Calculated properties

DFT-r2SCAN gives Cd5HgSTe5 in Pmm2, #25 a ΔH_f of -0.5 eV atom⁻¹.